First-principles data

| compound | case | functional | remark | Bader charge of the reacting Si atom at the transition state [e] | Bader charge of the reacting F atom at the transition state [e] |
|---|---|---|---|---|---|
| amorphous SiO₂ surface with an OH density of 4.1 nm⁻² | etch step (*O)3SiF + HF(g) → (*O)2SiF2 + *OH (HF breaking the Si-O back bond, with a neighbouring group of the surface as the proton's relay), initial bond lengths at one Si site: Si–F 1.58 Å, Si–O 1.60, 1.61, 1.63 Å, cell area 1.45 nm² | r2SCAN+rVV10 | one patch of a glass that a learned potential made; one site of one small amorphous model; the reference surface relaxed to a lower form; the surface is metastable, as it has a lower form | 3.37 | -0.86 |